{"compound": "Mg5S3Se2 (010) surface", "space_group": "Cm", "system": "slab thickness = 8.2 Å", "method": "HSE06 hybrid DFT", "VBM depth below vacuum [eV]": 6.97}
{"compound": "Mg2PCl (11-20) surface", "space_group": "P-6m2", "system": "slab thickness = 13.4 Å", "method": "HSE06@PBE", "VBM depth below vacuum [eV]": 5.44}
{"compound": "MgZnS2 (11-20) surface", "space_group": "R3m", "system": "slab thickness = 7.8 Å", "method": "HSE06@PBE", "VBM depth below vacuum [eV]": 7.04}
{"compound": "stishovite (SiO2)", "space_group": "P4_2/mnm", "system": "(110) surface, slab thickness = 9.0 Å", "method": "HSE06@PBE", "VBM depth below vacuum [eV]": 9.13, "measured": "SiO2 (amorphous): ionisation energy = 9.4 eV"}